DFT results

Formula; Symmetry; System; Theory; Remark; Result
amorphous In-Ga-Zn oxide (In:Ga:Zn = 1:4:1); -; "O atom (neighbours Ga at 1.85 Å (which has 4 O), Ga at 1.92 Å (5 O), Ga at 2.09 Å (5 O); 3.06 Å from the defect) at an O vacancy holding one H (charge +1; as H on metal; the missing O was bonded to 1 In, 1 Ga and 1 Zn; nearest metals Ga at 1.9 Å, In at 2.2 Å, Zn at 2.2 Å, Ga at 3.4 Å and Ga at 3.6 Å)"; r²SCAN; "not checked against measurements; a learned potential made the glass; without the cell's charged background, about 0.2 eV higher per unit of positive charge; with the core hole its sign may differ"; "initial-state contribution to the O 1s binding energy shift from the average over O atoms in the defect-free film 0.34 eV; defect-induced initial-state shift in the O 1s binding energy of the same atom 0.50 eV"
zircon-type ZrSiO4; -; La–N complex (La_Zr–N_O), charge 0, spin 1, about Cs symmetry, nucleus: Zr with 7 O at 2.05 to 2.30 Å and 1 N at 2.29 Å, 2.29 Å from the atom with the most spin; PBEsol on HSE06 geometries; the ground state is unsure; "quadrupolar coupling constant of ⁹¹Zr -20.5 MHz; atomic spin population (Voronoi partitioning) -0.018 electrons"
amorphous In-Ga oxide (In:Ga = 2:1); -; "O atom (bonded to 4 In; 3.77 Å from the defect) (the lower in coupling of 2 such) at an O vacancy with one H 4.3 Å away (charge -1; as H on metal; the missing O was bonded to 2 In and 1 Ga; the metals nearest to the vacant site are In at 1.8 Å, In at 2.0 Å, In at 2.2 Å, In at 2.3 Å and In at 3.8 Å)"; r²SCAN; "such values missed their lab check; a learned potential made the glass; it may ionize in a larger cell; metals trap two of the electrons, and in HSE06 such forms are almost never as stable as charge +1"; "C_Q (e²qQ/h) of ¹⁷O -2.17 MHz; asymmetry η_Q of the quadrupole coupling tensor 0.63"
NH2/NH-terminated β-Si3N4(0001) (6.0 and 6.0 nm⁻², respectively); -; reaction N-H* + SiH3(NEt2) → N-SiH3* + HNEt2 (first ligand exchange), 1.50 nm² cell; r2SCAN+rVV10; -; final length of the Si-N bond formed in the reaction 1.71 Å
reaction Ru(Me-amd)2(CO)2* → Ru(CH3NC(CH3)NCH2)(Me-amd)(CO)2* + H* on Ru(0001) precovered with 7.5 O per nm²; -; 1.59 nm² cell, Me-amd: N,N'-dimethylacetamidinate; harmonic transition-state theory on RPBE//rev-vdW-DF2; "may be too fast, as any rise to the separated fragments isn't counted; the reactant is unbound in this method, so this means little"; "log10 of the forward rate coefficient in s⁻¹ at 200 °C 8.4; log10 of the forward rate coefficient in s⁻¹ at 300 °C 9.2; log10 of the forward rate coefficient in s⁻¹ at 400 °C 9.7"
2H-WS2; P63/mmc; Mo on W's site next to interstitial H, 2H polytype, at the measured lattice, charge -1, Cs symmetry, local vibrational mode: the 3rd highest of 4, a bend or wag of H across its bond to S; r²SCAN; -; "deuterium isotopic shift Δν in the harmonic approximation (D substituted for the defect H) -202.9 cm-1; harmonic H/D frequency ratio with the defect's H replaced by D 1.388; Δω_harm (³²S → ³⁴S, one S at 1.45 Å from the defect H atom) -0.5 cm-1"
m-ZrO2(-111) fluorinated to 18.0 F per nm²; -; "reaction Zr* + 4 F* + 3 HBr(g) → Zr vacancy + ZrFBr3(g) + 3 HF(g) at a top Zr atom (originally bonded to 6 F; already out on the surface, 6.4 Å from its lattice site), in a rebuilt form of the surface, 1.33 nm² cell"; ωB97M-V//r2SCAN+rVV10; "r2SCAN+rVV10 missed its lab check on which materials etch; the surface has many rebuilt forms, and lower ones may exist; the surface is metastable, as it has a lower form"; overall reaction energy, normalised to the number of atoms removed 3.18 eV
CH2OH adsorbed on the Ir(111) surface with 1.9 preadsorbed EtCp ligands per nm²; -; 1.61 nm² cell; rev-vdW-DF2; "this method missed its lab check on clean surfaces; the clean surface's cell may differ in width"; adsorption energy relative to that on the clean surface (positive = destabilized) 0.19 eV